First-principles data

Task: estimate the DFT-r2SCAN result for Zr-doped Σ9 (114)[1-10] symmetric tilt grain boundary in bcc Mo (solute replacing Mo at 2.6 Å from the GB plane, coverage of 1 atom per 0.84 nm²) (remark: this method missed its lab check).
Answer: solute segregation energy, referenced to a substitutional site in bulk Mo (negative values favour segregation) -0.08 eV